At the harmonic transition-state theory on RPBE//rev-vdW-DF2 level, CH$_3$CH(CH$_3$)OH* → CH$_3$CH(CH$_2$)OH* + H* on Rh(111) with 2.5 nm⁻² of preadsorbed N,N'-dimethylacetamidinate (1.57 nm² cell, Me-amd: N,N'-dimethylacetamidinate) (remark: may be too fast, as any rise to the separated fragments isn't counted; the reactant is unbound in this method, so this means little) shows a log10 of the forward rate constant in s⁻¹ at 200 °C of 0.1, a log10 of the forward rate constant in s⁻¹ at 300 °C of 2.2 and a log10 of the forward rate constant in s⁻¹ at 400 °C of 3.6.
According to r2SCAN-D4/SMD//B3LYP-D4, Si-H bond oxidation by H$_2$O$_2$ together with HF in water, with the Si(SiH$_3$)$_2$(OH)-H cluster representing silicon (+3 explicit H2O, [preassociated etchant] = 1 M, stepwise oxidation) (remark: this method missed its lab check; in ωB97M-V/SMD it lies below a neighboring minimum, so is no barrier from that side) has a Gibbs free energy difference ΔG at 25 °C of transition state 1 (Si-O formation accompanied by H transfer) with respect to the sum of the isolated reactants of 63.4 kJ/mol.
According to rev-vdW-DF2//r2SCAN+rVV10, the reaction Pb* + PMe3(g) → Pb(PMe3)* at a top Pb atom (originally bonded to 7 F) on PbF$_2$ (β polymorph), (111) surface (1.35 nm² surface cell) (remark: not checked against measurements) has an energy of reaction for ligand uptake of -0.64 eV.
According to PBEsol on r2SCAN geometries, La diffusion via vacancies in cubic ruthenium aluminide (Pm$\bar{3}$m) (occupying the Al lattice site, associated with a missing Al atom) (remark: not checked against measurements; a structure wasn't relaxed in its final electronic state; an upper bound; activation energies built on it missed their lab check) has an E$_m$ (3D) of 3.75 eV and an energy of the highest solute–vacancy exchange transition state above the lowest-energy solute–vacancy pair of 1.84 eV.
According to harmonic transition-state theory on r2SCAN+rVV10//rev-vdW-DF2, RuOF$_4$* → RuOF$_3$* + F* on Ru(0001) precovered with 23.6 B/nm² (surface cell area 1.02 nm²) (remark: the same calculation in rev-vdW-DF2 missed its lab check on clean surfaces' barriers; it may split as it lands; the layer has a lower arrangement that the search missed; the search may have missed a lower arrangement of the layer; may be too fast, as any rise to the separated fragments isn't counted) has a log10 of the forward rate constant in s⁻¹ at 200 °C of 7.1, a log10 of the forward rate constant in s⁻¹ at 300 °C of 8.0 and a log10 of the forward rate constant in s⁻¹ at 400 °C of 8.7.
According to r2SCAN on HSE06 geometries, Ga on Si's site next to interstitial C in 4H-SiC (P63mc) (4H polytype, charge 0, spin 1/2, on the quasi-cubic site of Si, about Cs symmetry, nucleus: C with 3 Si at 1.85 to 1.86 Å and 1 Ga at 1.96 Å, 2.86 Å from the atom with the most spin, mean of 2 alike) has a Voronoi spin population of the atom of 0.009 electrons.
At the HSE06 (relaxed in HSE06) + transition-state theory with r2SCAN prefactors level, an interstitial O2 molecule in amorphous InGaZnO4 of low density (5.24 g/cm³) (mean over sites beside voids) (remark: a learned potential made the glass; not checked against measurements; only 4 of 8 sites gave a value; it may sooner change its charge at most sites; a lower hop is often missed; one hop doesn't show how mobile it is) shows a log10 of the lowest-barrier hop rate per second for O$_2$ migration, charge 0, at 100 °C of -16.5, a log10 of the lowest-barrier hop rate per second for O$_2$ migration, charge 0, at 250 °C of -8.7 and a log10 of the lowest-barrier hop rate per second for O$_2$ migration, charge 0, at 400 °C of -4.4.
According to harmonic transition-state theory on RPBE//rev-vdW-DF2, the reaction Ti(CH3)2(NH3)Cp2* → Ti(CH3)(NH3)Cp2* + CH3* on N/Ti-terminated TiN(100) has a log10 of the forward rate constant in s⁻¹ at 200 °C of 6.3, a log10 of the forward rate constant in s⁻¹ at 300 °C of 7.6, a log10 of the forward rate constant in s⁻¹ at 400 °C of 8.5 and a log10 of the reverse reaction rate per site in s⁻¹ at unit coverages and 300 °C of 1.2.
At the HSE06 level, a Ge–Ca defect pair (Ge$_\text{Al}$–Ca$_\text{Al}$) in α-alumina (charge +1, spin 1/2, about C1 symmetry, nucleus: Ge with 6 O at 1.88 to 1.92 Å, part of the defect, 5.3 Å from the atom with the most spin) shows a C$_Q$(⁷³Ge) of -4.23 MHz, an asymmetry of the EFG tensor of 0.61 and a Voronoi spin population of the atom of 0.000 electrons.
According to r2SCAN+rVV10, a gain peak (mostly the rock of CH3 bonded to C) in the infrared difference spectrum (after less before, reacting groups only, field normal to the surface, 20 cm-1 line width) of the step O-H* + Hf(OEt)4 → O-Hf(OEt)3* + EtOH on α-cristobalite SiO$_2$(101) surface with 4.9 single silanol groups per nm² (cell area 1.6 nm²) (remark: not checked against measurements; the product may have lower forms) has an increase in I$_{IR}$ per cell, reported as one line of the same peak amplitude of 15 km/mol.
At the LAK on r2SCAN geometries level, an O atom (bonded to 1 In and 4 Zn at 2.02 to 2.28 Å) in amorphous In-Zn oxide (In:Zn = 1:5) (defect-free, quenched sample 5) (remark: such values missed their lab check; a learned potential made the glass; the sign means little, as η is near 1) shows a ¹⁷O NMR quadrupolar coupling parameter C_Q of -1.52 MHz.
According to rev-vdW-DF2, solid Hf(C8H14NO2)2(NEt2)2 (C8H14NO2 has SMILES COCCN=C(C)C=C(C)[O-]) (hypothetical molecular crystal built by substitution into the Zr analogue's structure, P21/c, 4 f.u. per primitive cell) has a mass density of 1.521 g/cm^3 and a unit-cell length along the unique axis of 11.276 Å.
At the r2SCAN on r2SCAN+rVV10 geometries level, a C atom (bonded to H, 2 C and Hf, and to Hf of the surface) of intact adsorbed HfCp(NMe2)3 on hydroxylated monoclinic HfO2(001), with 7.6 bridging OH per nm² (coverage 0.95 per nm²) (remark: partly dissociated, with a bond stretched by over 18%; at best metastable, as a reacted form is lower) shows a net Bader charge of the carbon atom in the ground state of -0.26 e, a q$_{Bader}$(C) with the core hole (hole charge included) of -1.33 e and an adsorbate Bader electron gain in the core-hole state (overstates charge transfer) of 0.15.
At the r2SCAN+rVV10 level, P21/c HfO$_2$ co-doped with 3.12% La and 3.12% Y on the cation sublattice, charge-compensated by vacancies on 1.56% of O sites (zero stress, one Hf$_{30}$LaYO$_{63}$ special quasirandom structure (SQS)) shows a Z*(La), mean of 4.32 e, a Z*(Hf), mean of 5.11 e, a Z*(Y), mean of 3.93 e and a Z*(O), mean of -2.57 e.
According to r2SCAN on r2SCAN+rVV10 geometries, a Cl atom (bonded to Hf) of intact adsorbed HfCl4 on (0001) face of hexagonal-phase La$_2$O$_3$ after hydroxylation, with OH at an areal density of 10.0 nm⁻² (surface coverage 0.83 nm⁻²) (remark: one of several forms of this termination; the surface is metastable, as it has a lower form; a bond of the surface opens; a little less sure, as it converged slowly) has a q$_{Bader}$(Cl) with the core hole (hole charge included) of 0.06 e and an adsorbate Bader electron gain in the core-hole state (overstates charge transfer) of 0.20.
At the r2SCAN on r2SCAN+rVV10 geometries level, a free-standing (001) slab of tetragonal (P42/nmc) ZrO$_2$ with 6 cation layers (Miller indices referred to a 3.6 × 3.6 × 5.2 Å cell, 1 HF adsorbed per 26 Å² surface cell on each side) (remark: not checked against measurements; the film left that phase as it relaxed, and what it became depends on the search; the bare film is only metastable) shows an integral adsorption energy per HF, starting from the uncovered film (negative for exothermic uptake) of -2.326 eV.
At the HSE06 level, HfSiO$_4$/Si(001) interface with a nearby oxygen vacancy (7.1 Å into the amorphous HfSiO4 from interface 1, the upper (001) face of Si against HfSiO4, total charge +1, reaction: H in the O vacancy → the vacancy + H on a nearby anion) (remark: one path at one site in one model; not checked against measurements) shows a forward activation energy of 2.63 eV.
According to HSE06, a Ga DB backed by three As atoms near the GaAs(110)/HfO$_2$ interface (1.0 Å into the GaAs from interface 1, the upper (110) face of GaAs against HfO2, total charge +1, reaction: Ga-H + H on an anion → bare Ga + H2) (remark: one path at one site in one model; not checked against measurements) has an activated-complex energy relative to an isolated uncharged dangling bond, H$_2$ in vacuum and a hole at the GaAs valence-band top of -0.56 eV and an E$_{FS}$ relative to isolated DB⁰ + H$_2$(g) + h⁺ at the GaAs VBM of -0.90 eV.
According to r2SCAN+rVV10, H-terminated Ge(100)-(2×1), one H per dimer atom, after substituting Cl for 1.6 H per nm² (1.28 nm² surface cell) has a no. of broken back bonds (whole cell) of 0.
According to r2SCAN, an O atom (bonded to 1 In, 1 Ga and 2 Zn; 2.88 Å from the defect) at an O vacancy holding one H (charge +1; as H on metal; the missing O was bonded to 2 In and 1 Ga; nearest metals In at 2.1 Å, In at 2.3 Å, Ga at 2.7 Å, Zn at 3.0 Å and Ga at 3.2 Å) in a-InGaZnO (In:Ga:Zn = 2:1:3) (remark: such values missed their lab check; a learned potential made the glass; includes a lasting rearrangement of the glass; the sign means little, as η is near 1) has a ¹⁷O NMR quadrupolar coupling parameter C_Q of -3.24 MHz and an asymmetry η$_Q$ of the quadrupole coupling tensor of 0.98.
At the RPBE level, Cl GB diffusion in fcc Ir (along the Σ3(111)[1$\bar{1}$0] STGB) (remark: the same calculation in r2SCAN missed its lab check) shows a Q along [1$\bar{1}$0] (formation + migration) of 2.85 eV, a Q along [11$\bar{2}$] (formation + migration) of 2.85 eV, a change in diffusion activation energy from bulk to boundary (direction of lowest activation energy) of -0.13 eV and an E$_a$,gb(min) − E$_a$,bulk + ΔE$_{seg}$ of -0.69 eV.
At the r2SCAN with HSE06 band edges level, a substitutional Ti impurity at the Al site (Ti$_\text{Al}$) in luzonite Ga$_{0.75}$Al$_{0.25}$As (P$\bar{4}$3m) (ordered structure, atoms exchanged with the bulk elements) (remark: not checked against measurements) shows a formation energy for E$_F$ in the middle of the band gap of 0.82 eV and a stable charge state q at midgap E$_F$ of 0.00 e.
According to r2SCAN, a Te–Be defect pair (Te$_\text{As}$–Be$_\text{Al}$) in zinc blende aluminum arsenide (F$\bar{4}$3m) (charge 0, atom: Be with 3 As at 2.27 Å and 1 Te at 2.54 Å, part of the defect) has a net Bader charge on Be in the ground state of 1.53 e.
According to PBEsol on r2SCAN geometries, an added rhodium atom in amorphous silicon oxycarbide with 9% C and no H (charge: 0, configurational average over supercells) (remark: not checked against measurements; the glass is a bond-switching model) has a diffusion barrier for 10 Å of travel starting at the global-minimum site of 2.60 eV.
According to RPBE on r2SCAN+rVV10 geometries, an orthorhombic (Pca2_1) Hf$_{0.5}$Zr$_{0.5}$O$_2$(001) ferroelectric capacitor with Ti-terminated TiN(111) electrodes at zero bias (8 cation layers, ordered alloy, rock-salt TiN pseudomorphic to the film, abrupt, single domain, P = 0 for cubic fluorite, electrode metal of the first plane at the top interface substituted by Ru, P pointing away from the top interface) (remark: not checked against measurements; the film became distorted at an interface; the reference film became distorted at an interface) has a ΔΦ$_B$,n,top relative to the unmodified interface of 0.37 eV.
At the HSE06 level, N_O with added H near the a-Al$_2$O$_3$/a-InGaZn$_4$O$_7$ interface (0.3 Å into the a-Al$_2$O$_3$ from interface 1) (remark: one site in one model; a metastable level; includes a wider rearrangement of the stack; an unsure charge correction; this method missed its lab check) shows an E$_t$ − E$_v$ (+6/+5), a-InGaZn$_4$O$_7$ of 1.06 eV.
According to PBEsol ΔSCF on HSE06 geometries, an added Al atom (bonded to 3 O at 1.90 to 2.03 Å and 1 Al at 2.69 Å; 1.3 Å into the monoclinic HfO2 from the interface) at an O vacancy with 2 Al in place of 2 Hf beside it (charge -2; 1.3 Å into the monoclinic HfO2 from the interface) in a stack of monoclinic HfO$_2$(001) film on an amorphous SiO$_2$ substrate (remark: atoms' shifts narrowly missed their lab check; one small model of the interface; includes a wider rearrangement of the stack) has a core-level Al 2p binding energy (from the valence band maximum of monoclinic HfO2, calibrated to one measured line) of 71.41 eV.
According to PBE0-D3(BJ)//ωB97X-D3(BJ), the gas-phase ion-pair formation e⁻ + Ti(GeH3)(NMe2)3 → Ti(NMe2)3⁺ + GeH3⁻ + e⁻ (remark: not checked against measurements) has a thermochemical threshold at 0 K of 6.49 eV.
According to HSE06, interstitial Ru in GaAlSb2 (P-4m2) (an ordered alloy, with the pure elements as reservoirs) (remark: a lower state may be missing; a hybrid suits this metal reservoir poorly; not checked against measurements) has a formation energy for E$_F$ in the middle of the band gap of 1.68 eV, a stable charge state q at midgap E$_F$ of 0.00 e, a defect formation energy at the valence band maximum (q = +1) of 1.55 eV and a defect formation energy at the valence band maximum (q = 0) of 1.68 eV.
At the rev-vdW-DF2 level, the reaction Co(iPr-amd)2* → Co(CH3CH(CH3)NC(CH2)NCH(CH3)CH3)(iPr-amd)* + H* on Si-terminated CoSi2(111) precovered with 16.1 Si per nm² (1.49 nm² cell, iPr-amd: N,N'-diisopropylacetamidinate) shows a stretched C-H bond length in the TS geometry (bond breaking) of 1.86 Å, an abs(ν$_{imag}$) at the TS, rigid slab of 176 cm^-1, a net Bader charge on the adsorbate in the activated complex of -0.34 e and a ZPE difference between transition state and initial state of -0.19 eV.
At the RPBE//rev-vdW-DF2 level, the elementary step CH$_2$NH* → CH$_2$* + NH* over Al/Cu-terminated CuAl$_2$(101) (θ phase) shows an intrinsic activation energy of the surface step, from the adsorbed reactant of 1.34 eV and an E$_{TS}$ relative to the gas-phase reactant of 0.39 eV.
At the rev-vdW-DF2//r2SCAN+rVV10 level, a neutral Ca atom on Ga's site in H-covered GaN(000-1) (H on three top atoms in four, 1.05 nm² cell) (remark: r2SCAN+rVV10 missed its lab check; may include the trapping of the dopant's carrier; the polar slab has an unscreened field) shows an E(layer 2) − E(layer 6) of -0.57 eV.